First-principles data

With r2SCAN-L, we obtain for rhombohedral Mo₄ReS₆Te₄ (No. 160) (1 GPa) a calculated bandgap of 0.0 eV.
With r²SCAN, we obtain for La$_{5}$V$_{2}$O$_{12}$ (C2/m) (treated as non-magnetic) a relative energy vs. FM start of 153.6 meV per V atom.
With GGA-PBEsol, we obtain for Na2SnCl6 (Fm-3m) (remark: doubtful) a hole effective mass m$_{h}$* harmonically averaged over directions of 1.293 m_0.
Calculations on Mn$_{5}$Ge (R32) with optB88-vdW (remark: not the ground state; doubtful) yield an E$_{form}$ of 0.1 eV per atom.